DFT results

Compound  Symmetry  System  Method  Remark  Result
NH₂/NH-terminated β-Si₃N₄(0001) (6.0 NH₂ nm⁻², 6.0 NH nm⁻²)  -  band of the Si-N stretch of NH2 bonded to Si (mixed with the motion of the slab's own bonds; 3 modes per cell) at the reacting site before the step N-H* + Hf(NEtMe)4 → N-Hf(NEtMe)3* + HNEtMe, 1.5 nm² cell  rev-vdW-DF2  not checked against measurements  IR intensity per cell from the dynamic dipole normal to the surface 56 km/mol
α-cristobalite SiO₂(101) with 4.9 Q3 silanols per nm² before adsorption, after taking up 1.2 HF per nm²  -  reaction HF(g) → HF(surface, split or whole), 1.63 nm² cell  rev-vdW-DF2//r2SCAN+rVV10  not checked against measurements  mean energy of reaction for building up this coverage from zero -0.97 eV; mean reaction energy between 0.6 nm⁻² and this coverage -0.99 eV
amorphous Ga₂O₃ (a-Ga₂O₃)  -  O atom (bonded to 3 Ga; 2.48 Å from the defect) at an O vacancy (charge +2; the missing O was bonded to 3 Ga; nearest metals Ga at 2.3 Å, Ga at 2.4 Å, Ga at 2.7 Å, Ga at 3.0 Å and Ga at 3.3 Å)  LAK on r2SCAN geometries  such values missed their lab check; a learned potential made the glass  electric quadrupole coupling constant C_Q of the O-17 nucleus 4.92 MHz
otherwise bare Si(001)-(2×1)  -  reaction SiH2Cl* → SiH2* + Cl* (decomposition of an adsorbed fragment; the group's Cl moves to a surface Si atom that is three or more bonds from its site, and its Si atom bonds to a surface Si atom that is two bonds from its site) at the two atoms of one dimer (Si-SiH2Cl and Si-Cl), 2.36 nm² cell  HSE06-D3(BJ)//r2SCAN+rVV10  not checked against measurements; a state with two lone dangling bonds may have a lower, spin-polarized form  reaction energy -0.56 eV
HfSiO4  I41/amd  Al on Si's site, charge 0, spin 1/2, about Cs symmetry, nucleus: Hf with 8 O at 2.09 to 2.35 Å, 2.35 Å from the atom with the most spin  DD-PBE0 on HSE06 geometries  a lower, rearranged state exists  Voronoi atomic spin population ρ -0.009 electrons
aqueous deprotonation reaction [CoCl₂(H₂O)₄]⁺ → [CoCl₂(OH)(H₂O)₃] + H⁺  -  -  ωB97M-V/SMD//B3LYP-D4 with no outer waters and a literature proton hydration energy  this method missed its lab check; the method's mean absolute error on like measurements is 4.1 log units; a closed shell was kept, though an open one is lower  pK_a at 25 °C -0.3; ΔG° of reaction at 25 °C -1.7 kJ/mol
O⁻ formation from gas-phase VOF⁻ by neutral loss of VF  -  -  ωB97M-V//ωB97X-D3(BJ)  not checked against measurements; unsure, as CCSD(T) disagrees  energy change on dissociation at 0 K 6.33 eV
the Ni vacancy on Si-terminated MnP-type NiSi(101)  -  top atoms shifted to the lowest form found in the cut's own cell  r²SCAN  not checked against measurements; a lower path may exist; may depend on the cell's size; this form of the face wouldn't be stable in equilibrium  Vineyard prefactor for hopping along [010] 66 THz; unstable-mode frequency at the saddle point, [010] hop (magnitude) 2.1 THz